Calculated properties

alpha-Al2O3 (R-3c), Ca on Al's site next to Zr on Al's site, charge +1, spin 1/2, about C1 symmetry, nucleus: O with 3 Al at 1.86 to 1.93 Å, 1 O at 2.12 Å and 1 Ca at 2.13 Å, 2.12 Å from the atom with the most spin | HSE06 hybrid DFT | isotropic ¹⁷O hyperfine constant A_iso -70.6 MHz | A_dip(¹⁷O) (A∥ = A_iso + 2A_dip) -71.8 MHz | ¹⁷O nuclear quadrupole coupling e²Qq/h -6.60 MHz | EFG asymmetry parameter η 0.26 | atomic spin population (Voronoi partitioning) 0.428 electrons | l = 0 projected spin population in the atom's PAW sphere 0.011 electrons
palladium monosilicide (PdSi) (Pnma), MnP structure with b < a < c, under uniaxial tensile stress in the [010] direction | GGA-PBEsol (remark: not checked against measurements; in r2SCAN an instability sets in before the peak) | nominal tensile strain at the stress maximum 17.5 %
scandium substituting for gallium at the 180-degree domain wall on (11-20) in wurtzite GaN, armchair IDB, charge state q = 0, defect coverage of 1 per 114 Å² of domain wall | r²SCAN+rVV10 | minimum Sc bond length at the lowest-energy domain-wall site 2.02 Å | net atomic charge of Sc from Bader analysis, most stable site at the DW 1.89 e | distance from Sc to its nearest bonded neighbor in the preferred domain 2.05 Å | net Bader charge of Sc in the lower-energy domain 1.90 e
In-Ga-Zn oxide (amorphous, 3:2:1 metal atomic ratio), O atom (bonded to 2 In and 1 Ga; 2.87 Å from the defect) at an O vacancy holding one H (charge -1; as H on metal; the missing O was bonded to 1 In and 2 Ga; nearest metals Ga at 1.8 Å, In at 2.4 Å, Ga at 2.8 Å, In at 3.4 Å and Ga at 3.5 Å) | r2SCAN meta-GGA (remark: not checked against measurements; a learned potential made the glass; it may ionize in a larger cell; metals trap two of the electrons, and in HSE06 such forms are almost never as stable as charge +1; without the cell's charged background, about 0.2 eV higher per unit of positive charge; with the core hole its sign may differ) | O 1s XPS binding energy shift (initial-state approximation) referenced to the mean of all O sites in the defect-free film -0.33 eV | initial-state ΔBE(O 1s) vs. the same atom without the defect -0.18 eV
a-InZnO (In:Zn = 1:2), Zn atom (bonded to 4 O; 2.11 Å from the defect) at an O vacancy (charge 0; the missing O was bonded to 2 In and 2 Zn; nearest metals Zn at 2.1 Å, Zn at 2.2 Å, In at 2.3 Å, In at 2.6 Å and Zn at 3.3 Å) | HSE06 on r²SCAN geometries (remark: such values missed their lab check; a learned potential made the glass; the sign means little, as η is near 1) | ⁶⁷Zn quadrupole coupling constant (C_Q) -24.8 MHz
antiferrodistortive STO, point defect Pt_Ti, overall spin moment 0 μB when the defect charge is 0, 1 μB when it is -1 | r²SCAN + one-dimensional multiphonon theory with HSE06 coupling (remark: one charge would lose its carrier to a band; depends on the cell's size; may include a distortion of the host itself; other routes probably dominate; such values missed their lab check badly, and real capture can be far faster) | hole capture cross section by direct multiphonon emission at 300 K for the defect in charge state -1 5.6e-21 cm²
ordered Mg₀.₂₅Zn₀.₇₅Se (P-43m), point defect Te_Se, alloy with an ordered atomic arrangement | r²SCAN with HSE06 band edges (remark: a further charge may be stable) | only stable charge state q 0.00 e
amorphous InGaZnO₄ surface model (OH coverage = 6.9 nm⁻²), band of the Mo-O stretch of O bonded to Mo (one mode per cell) at the reacting site after the step O-MoO2Cl* + H2O → O-MoO2(OH)* + HCl (earlier: MoO2Cl2 binds at O-H and loses Cl as HCl), 1.2 nm² surface cell | rev-vdW-DF2 (remark: one small patch, and a learned potential made the glass; the product may have lower forms) | bond length averaged over the stretching bonds 1.718 Å
monoclinic zirconium dioxide, Ta_Zr-C_O, charge 0, spin 1/2, on the O site with 4 Zr at a mean 2.21 Å, about C1 symmetry, nucleus: Zr with 6 O at 2.04 to 2.29 Å and 1 C at 2.35 Å, 2.35 Å from the atom with the most spin | HSE06 hybrid DFT (remark: hardly checked against measurements for such a metal; this charge is never the stable one; the isotropic part lacks core polarization) | ⁹¹Zr anisotropic hyperfine coupling constant b (A∥ = a + 2b) -14.5 MHz
N₂ on clean In₀.₅Ga₀.₅As(110), molecular adsorption, coverage 0.69 nm⁻² | HSE06-D3//r²SCAN+rVV10 (remark: the same calculation in r2SCAN+rVV10 missed its lab check; the alloy is an ordered stand-in) | E_ads (negative for stable adsorption) -0.22 eV
unsupported AlN(110) film (NaCl structure, Fm-3m, 10 cation layers), 2×2 slab, coverage of 2 H₂O per 46 Å² on each face | one-shot HSE06 on r²SCAN+rVV10 orbitals and geometries (remark: not checked against measurements; sensitive to the arrangement of H) | IP − IP_bare (each from the bulk valence band edge and averaged over both faces) -1.61 eV
Si-C bond-breaking step in the aqueous etch of Si(OSiH₃)₂(OH)-CH₃ (low-k organosilicate glass cluster model) by two HF, with 3 extra water molecules treated explicitly, 1 mol L⁻¹ preassembled etchant, via an associative pathway | ωB97M-V/C-PCM//B3LYP-D4 (remark: this method missed its lab check; the change with temperature is unreliable) | decadic logarithm of the Eyring–Polanyi rate per bond in s⁻¹ at 80 °C with the pre-formed etchant complex at 1 mol dm⁻³ -16.3
wurtzite gallium(III) nitride, Sn_Ga-Cd_Ga, charge +1, spin 1/2, about Cs symmetry, nucleus: Ga with 4 N at 1.92 to 1.98 Å, 5.2 Å from the atom with the most spin, mean of 2 alike | DD-PBE0 on HSE06 geometries (remark: the isotropic part lacks core polarization) | A_iso(⁶⁹Ga) -16.0 MHz | dipolar hyperfine coupling T(⁶⁹Ga) (A∥ = A_iso + 2T) 2.75 MHz
bixbyite yttria, point defect Hfᵢ, at the global minimum of its migration energy profile | GGA-PBEsol (remark: not checked against measurements) | ΔV_rel (q = +2, EF = EV) 13.4 Å^3 | relaxation volume in charge state +2 with the Fermi level at the conduction band minimum 21.6 Å^3
H₃PO₄ attack on a TaO(OH)₂-OTaO(OH)₂ cluster representing Ta₂O₅ with Ta–O bond rupture in aqueous medium, 6 additional explicit H₂O, etchant at 1 mol L⁻¹, path starting with binding of the new group at the metal center | r²SCAN-D4/SMD//B3LYP-D4 (remark: this method missed its lab check; in ωB97M-V/SMD it lies below a neighboring minimum, so is no barrier from that side; includes the metal's uptake of water; the metal may hold too few waters; forms with a further bridge, which can be much lower, were left out) | Gibbs free energy of the second transition state (H transfer) relative to the separated reactants at 25 °C -116.0 kJ mol⁻¹ | Gibbs free energy change at 25 °C from the isolated reactants to the third transition state (transfer of hydrogen) -92.0 kJ mol⁻¹
breakdown of CH₂CH already adsorbed on rhodium (100) into CH₂* and CH* | rev-vdW-DF2 (remark: not checked against measurements) | ΔE of reaction with adsorbates at infinite separation -0.38 eV
monoclinic HfO2 (P21/c), S on O's site next to Ta on Hf's site, charge +1, on the O site with 3 Hf at 2.04 to 2.14 Å, atom: Hf with 6 O at 2.03 to 2.25 Å and 1 S at 2.55 Å, 2.6 Å from the defect | HSE06 ΔSCF on r²SCAN geometries (remark: such values missed their lab check, which had only other elements; the frozen core may make Hf's shifts 10 to 20% too large) | ΔEB(Hf 4f) relative to the perfect crystal 0.15 eV
α-cristobalite SiO₂(101) surface with 4.9 single silanol groups per nm², band of the antisymmetric C-H stretch of CH3 bonded to C (4 modes per cell) at the reacting site after the step O-HfCl3* + iPrOH → O-HfCl2(OiPr)* + HCl (earlier: HfCl4 binds at O-H and loses Cl as HCl), 1.6 nm² surface cell | rev-vdW-DF2 (remark: the product may have lower forms) | bond length averaged over the stretching bonds 1.102 Å
vacancy-compensated Sc-doped Pca2₁ Hf₀.₅Zr₀.₅O₂, Sc on 12.5% of cation sites and vacancies on 3.12% of O sites, biaxially strained (0%) (111) film, single Hf₁₄Zr₁₄Sc₄O₆₂ SQS, coherent polarization reversal through the tetragonal structure | r²SCAN+rVV10 | mean distance moved by the anions relative to the cations 0.457 Å | mean effective charge of an anion over its switching displacement -1.96 e
In-Ga-Zn oxide (amorphous, 1:2:1 metal atomic ratio), Zn atom (bonded to 4 O; 3.96 Å from the defect) at an O vacancy holding two H (charge 0; as two H on metals; the missing O was bonded to 2 Ga and 1 Zn; nearest metals Zn at 1.7 Å, Ga at 1.9 Å, Ga at 2.1 Å, Ga at 3.1 Å and Zn at 3.3 Å) | HSE06 on r²SCAN geometries (remark: such values missed their lab check; a learned potential made the glass) | ⁶⁷Zn quadrupole coupling constant (C_Q) 32.3 MHz
an As vacancy near the interface of Al2O3 on As-terminated In0.5Ga0.5As(001), 1.1 Å into the In0.5Ga0.5As from interface 1, the upper As-terminated (001) face of In0.5Ga0.5As against Al2O3, at a site bonded to 1 Al + 1 Ga + 1 In | HSE06 hybrid DFT (remark: one site in one model; one charge is only metastable; not converged with the cell's size; a charge may be bound only by the small cell; this method missed its lab check; includes rebonding) | vertical CTL from q = 0 to q = +1 with respect to the In₀.₅Ga₀.₅As VBM 0.77 eV | Franck-Condon shift in the final state of the 0 → +1 charge transition 0.17 eV | configuration-coordinate difference ΔQ between the +1 and 0 charge states 4.5 amu^½ Å
tungsten disulphide (WS₂) (P6₃/mmc), 2H, uniaxial tensile stress along [0001] | r²SCAN+rVV10 (remark: not checked against measurements) | nominal tensile strain at the stress maximum 10 %
hydroxylated wurtzite ZnO(10-10), with 3.0 terminal OH, 3.0 bridging OH and 3.0 H2O per nm², Zr atom (in C6H18N3Zr; bonded to 3 N, and to 2 O of the surface) of the adsorbed product of the step O-H* + Zr(NMe2)4 → O-Zr(NMe2)3* + HNMe2, coverage 0.75 per nm² | HSE06 ΔSCF on r²SCAN+rVV10 geometries (remark: its lab check passed, but had no case like this; its calibration, in a metal, may not carry over; the product may have lower forms; less sure for a transition metal in a compound) | Zr 3d5/2 binding energy (referenced to the vacuum level of the adsorbate-free surface, calibrated to one measured line) 185.14 eV
Mn solute at the Σ7(0001) twist GB in hcp Ru, dopant on Ru site, 2.26 dopant atoms/nm² | PBEsol + Landauer transport (remark: the same calculation in r2SCAN missed its lab check on pure metals' clean boundaries; the functionals differ widely on the added resistance; what a magnetic solute adds depends strongly on the functional; may not be converged) | spin-up specific resistance 1.31 fΩ m² | specific resistance of the spin-down channel 1.42 fΩ m²